Computed values

crystal, space group, functional, formation energy [eV per atom]
CaSc2HfTe6, "C2/m, monoclinic", r2SCAN+rVV10, -1.36